DFT results

intermetallic DyFe₄Ni₅Au₂ [P4/mbm] was studied in GGA-PBE, where its mean atomic volume equals 13.7 Å3/atom.